Calculated properties

formula & space group & case & theory & remark & result \\
\hline
Al6Ru5 & Immm & - & HSE06 & - & volume 14.1 Å³/atom \\
In2Tl2Al3Bi7 & R3m & - & PBEsol & - & density of states within about 0.4 eV of the Fermi level 0.154 states/eV per atom \\
Pb5S2Se2Te & R3m & - & PET-OMat-S (machine-learned potential) & - & shear modulus (Hill average) 23.03 GPa; Young's modulus (Hill average) 59.06 GPa; elastic constant C11 74.39 GPa; elastic constant C12 26.08 GPa; elastic constant C13 35.81 GPa; elastic constant C33 62.36 GPa \\
γ-MoNi3 & - & under biaxial strain of +0.8% in the (001) plane & LDA & - & calculated band gap 0.00 eV \\
Ag3BaCa2O6 & C2/m & - & HSE06 & - & calculated band gap 0.00 eV \\
TiNbAlC & P-3m1 & - & PBEsol & - & density of states within about 0.2 eV of the Fermi level 0.305 states/eV per atom \\
AgHfZr & I4mm & - & N12 & - & formation energy -0.08 eV/atom \\
LaMg2NbO6 & C2/m & - & HSE06 & - & calculated smallest direct gap 4.622 eV \\
Cs2GaInI6 & P4/mmm & on the lattice of Cs2LuInI6 & PBEsol & - & calculated band gap 0.00 eV \\
CoRhTiZn & F-43m & - & HSE06 & - & bulk modulus 205 GPa \\
GeHg2Te4 & I-42m & - & r²SCAN & - & onset of strong absorption (10 per μm) 1.512 eV; reflectance at 589 nm 33.60 %; refractive index at 589 nm 3.352; extinction coefficient at 589 nm 1.119; refractive index at 193 nm 1.627; extinction coefficient at 193 nm 1.881 \\
MgHgCd2Te4 & R3m & - & PBE0 & - & calculated smallest direct gap 1.734 eV \\
Ca3CePd4 & P4/mmm & - & PBEsol & - & density of states within about 0.2 eV of the Fermi level 1.120 states/eV per atom; spin polarisation near the Fermi level 48.29 %; largest spin moment on one atom 0.527 μB \\
Hf5Se4 & I4/m & - & HSE06 & - & formation energy -1.05 eV/atom \\
AsHf2KO6 & Amm2 & - & r2SCAN+rVV10 & doubtful: it includes the strain energy of another functional's geometry & formation energy -2.89 eV/atom \\
V2AuAl & I4/mmm & - & PET-MAD-S 1.6 (machine-learned potential) & - & bulk modulus 168 GPa \\
O4SrV2 & Cmcm & - & PBEsol & - & density of states within about 0.4 eV of the Fermi level 0.522 states/eV per atom; spin polarisation near the Fermi level 70.52 %; shear modulus (Hill average) 89.07 GPa; Young's modulus (Hill average) 214.9 GPa; Poisson's ratio (Hill average) 0.206; longitudinal speed of sound in a polycrystal 6.598 km/s \\
Al2CS & R-3m & - & PET-MAD-S 1.6 (machine-learned potential) & without LO-TO splitting & highest zone-center phonon 566 cm-1 \\
YRu3Si2 & P6/mmm & +2% biaxial strain in the (10-10) plane, other dimensions held & r²SCAN & - & energy relative to the unstrained cell 17.27 meV/atom; mean in-plane stress, positive in tension 8.449 GPa \\
HoY2O4I & P4/mmm & - & r²SCAN & - & calculated band gap 1.95 eV \\
AsF3 & Ama2 & - & HSE06+D3 & - & calculated band gap 6.85 eV \\
C22H18O2 & P-1 & at 2 GPa & r2SCAN+D3(BJ) & doubtful & electron effective mass 5.14 m_e \\
Cu15Pd & P-6m2 & - & SevenNet-0 (machine-learned potential) & - & shear modulus (Hill average) 43.57 GPa; Young's modulus (Hill average) 119.1 GPa; elastic constant C11 205.8 GPa; elastic constant C12 123.8 GPa; elastic constant C13 111.3 GPa; elastic constant C33 235.3 GPa \\
Sr4In3AuN4 & I4mm & +0.75% biaxial strain in the (001) plane & r²SCAN & - & strain normal to the (001) plane -0.384 % \\